Simulation summary

Compound  Space group  Case  Theory  Remark  Result  experiment
InScZnO4  R3m  -  DFT (PBEsol)  -  average electron effective mass 0.26 m_e  -
ordered Ta0.75Nb0.25C  C2/m  (010) surface, 6.3 Å film  PET-MAD-S 1.6 (machine-learned potential)  -  γ_surf 3.5 J m⁻²  -
PtNiGeSi  -  film with its surfaces parallel to the (110) planes, about 7 Å thick ({110} on the underlying tetragonal axes)  DFT (PBEsol)  -  work function Φ 5.0 eV  -
rock salt rubidium bromide  Fm-3m  (110) surface, 14.9 Å film  DFT-LDA  -  E_vac − E_VBM 5.6 eV  -
SnMgO2  Aem2  -  HSE06@PBE  -  calculated electronic band gap 1.8 eV  -
IGZO  R3m  (11-20) surface, 5.0 Å film  DFT-LDA  doubtful: it includes the strain energy of another functional's geometry  γ_surf 1.6 J m⁻²  -
cubic zinc sulphide  -  -  HSE06@PBE  -  calculated electronic band gap 3.6 eV  band gap 3.68 eV (zincblende, 300 K)
HfMoSe3Te  P3m1  neutral Te-on-Hf antisite defect, 24-atom cell, from the pure elements  r²SCAN+rVV10  -  energy of formation 3.9 eV  -